Computed values

r²SCAN+rVV10 gives BiSe2 (space group C2/m) a calculated smallest direct gap of 0.76 eV and a calculated E$_{gap}$ with SO coupling of 0.41 eV.